At the r²SCAN level, an H atom (neighbours Ga at 1.58 Å (which has 3 O), Ga at 1.77 Å (4 O); nearest O at 2.30 and 2.46 Å) at an O vacancy holding two H (charge +1; as unbonded H and H on metal; the missing O was bonded to 3 Ga; nearest metals Ga at 1.7 Å, Ga at 2.1 Å, Ga at 2.5 Å, Ga at 3.0 Å and Ga at 3.4 Å) in amorphous Ga-Zn oxide (Ga:Zn = 5:1) (remark: a learned potential made the glass; this form is never the stable one in HSE06) shows an isotropic ¹H hyperfine coupling of 5.8 MHz, a principal ¹H hyperfine value (smallest in size) of 3.9 MHz, a principal ¹H hyperfine value (middle in size) of 4.1 MHz and a principal ¹H hyperfine value (largest in size) of 9.5 MHz.
According to r²SCAN, an H atom (neighbours In at 1.85 Å (which has 4 O); nearest O at 2.55 and 2.62 Å) with the most spin in its sphere at interstitial H (charge 0; as H on metal; nearest metals In at 1.8 Å, Ga at 3.0 Å, Ga at 3.6 Å, Zn at 3.6 Å and Zn at 4.3 Å) in amorphous InGaZnO4 of low density (4.75 g/cm³) (remark: a learned potential made the glass; the structure isn't a minimum in HSE06; this form is never the stable one in HSE06) has an isotropic ¹H hyperfine coupling of 868 MHz, a principal ¹H hyperfine value (smallest in size) of 867 MHz, a principal ¹H hyperfine value (middle in size) of 868 MHz and a principal ¹H hyperfine value (largest in size) of 869 MHz.
According to LAK on r2SCAN geometries, an H atom (neighbours In at 2.45 Å (which has 4 O); nearest O at 2.40 and 2.61 Å; H at 0.766 Å) at an O vacancy holding two H (charge +1; as H2; the missing O was bonded to 2 In, 1 Ga and 1 Zn; nearest metals Ga at 2.0 Å, Zn at 2.6 Å, In at 2.8 Å, In at 3.1 Å and In at 3.6 Å) in a-In–Ga–Zn–O with cation ratio In:Ga:Zn = 3:2:1 (remark: not checked against measurements; a learned potential made the glass; it may ionize in a larger cell; this form is never the stable one in HSE06) has an isotropic ¹H hyperfine coupling of 141 MHz, a principal ¹H hyperfine value (smallest in size) of 140 MHz, a principal ¹H hyperfine value (middle in size) of 141 MHz and a principal ¹H hyperfine value (largest in size) of 144 MHz.
At the HSE06 on r2SCAN geometries level, an H atom (neighbours Zn at 1.75 Å (which has 3 O), Zn at 1.87 Å (4 O), In at 2.24 Å (3 O); nearest O at 2.48 and 2.60 Å) at an O vacancy holding one H (charge 0; as H on metal; the missing O was bonded to 2 In and 2 Zn; nearest metals Zn at 1.9 Å, Zn at 2.1 Å, In at 2.1 Å, In at 2.3 Å and In at 3.7 Å) in a-In–Ga–Zn–O with cation ratio In:Ga:Zn = 5:1:6 (remark: not checked against measurements; a learned potential made the glass; this form is never the stable one in HSE06) shows an isotropic ¹H hyperfine coupling of 322 MHz, a principal ¹H hyperfine value (smallest in size) of 317 MHz, a principal ¹H hyperfine value (middle in size) of 320 MHz and a principal ¹H hyperfine value (largest in size) of 328 MHz.